Simulation summary

- Cd₃PCl₃ (P-3m1, #164): r2SCAN+rVV10 mean force-constant self-term for Cd 94 N/m, mean force-constant self-term for P 194 N/m, mean force-constant self-term for Cl 53 N/m
- Sr₆N₂Te₃ (I4/mmm, #139), at 600 K: r2SCAN+rVV10 κ_lat (a axis) 1.3 W m-1 K-1, lattice thermal conductivity along the b axis 1.3 W m-1 K-1, κ_L,c 0.72 W m-1 K-1
- V₂Cu₃O₈ (P2₁/c, #14), at 600 K: DFT-r2SCAN lattice thermal conductivity along the a axis within a single 100 nm grain 2.8 W m-1 K-1, b-axis lattice thermal conductivity of a single 100 nm grain 3.2 W m-1 K-1, grain-interior phonon thermal conductivity parallel to c at 100 nm grain size 1.8 W m-1 K-1
- ordered AgGa₀.₅Al₀.₅Se₂ (I-4, #82): r2SCAN+rVV10 vibrational Helmholtz free energy at 50 K 28 meV/atom, vibrational Helmholtz free energy at 100 K 21 meV/atom, vibrational Helmholtz free energy at 200 K -4 meV/atom, vibrational Helmholtz free energy at 298 K -39 meV/atom, vibrational Helmholtz free energy at 600 K -192 meV/atom, vibrational Helmholtz free energy at 1000 K -453 meV/atom
- Ba2CaO3 (P-3m1), electrons: r2SCAN + SOC Seebeck coefficient α for a doping density of 1e+18/cm³ at 300 K -523 μV/K, Seebeck coefficient α for a doping density of 1e+19/cm³ at 300 K -326 μV/K, Seebeck coefficient α for a doping density of 1e+20/cm³ at 300 K -146 μV/K, Seebeck coefficient α for a doping density of 1e+21/cm³ at 300 K -38 μV/K
- AgCuCs₄As₂ (C2/m, #12), at 300 K: r2SCAN+rVV10 lattice thermal conductivity 0.70 W m-1 K-1, isotopically pure lattice thermal conductivity 0.70 W m-1 K-1, polycrystalline lattice thermal conductivity (100 nm grain size) 0.62 W m-1 K-1, phonon thermal diffusivity 0.60 mm²/s, C_V 1.17 MJ/(m³ K), heat-capacity-weighted phonon–phonon linewidth in per cent of frequency 5.0
- alpha-P₃N₅ (C2/c, #15), at 600 K: DFT-r2SCAN lattice thermal conductivity 4.9 W m-1 K-1, isotopically pure lattice thermal conductivity 4.9 W m-1 K-1, polycrystalline lattice thermal conductivity (100 nm grain size) 4.5 W m-1 K-1, phonon thermal diffusivity 1.8 mm²/s, C_V 2.69 MJ/(m³ K), heat-capacity-weighted phonon–phonon linewidth in per cent of frequency 3.9
- Ba2CaTe3 (P-3m1): r2SCAN+rVV10 and r2SCAN wavenumber of the most intense infrared band 140 cm^-1, intensity of the strongest IR band 500 km/mol, total infrared intensity 1114 km/mol, maximum polar LO phonon wavenumber 200 cm^-1